## underdense amorphous InGaZnO4 of density 4.75 g/cm³, Ga atom (with a share of the trapped electrons; neighbours O at 1.82, 1.85 and 1.87 Å; nearest metal In at 2.62 Å; 1.87 Å from the defect) at an O vacancy (charge 0; the missing O was bonded to 2 In and 1 Ga; nearest metals Ga at 1.9 Å, In at 1.9 Å, In at 2.4 Å, Zn at 3.3 Å and Zn at 3.4 Å)
HSE06 on r2SCAN geometries results
remark: such values missed their lab check; a learned potential made the glass; the structure isn't a minimum in HSE06
gallium-71 quadrupolar coupling C_Q: 12.5 MHz
asymmetry ηQ of the quadrupole coupling tensor: 0.64